Q: What does MACE-MPA-0 (machine-learned potential) give for Be4S3O (space group P-43m)?
A: The E_f is -1.4 eV atom⁻¹.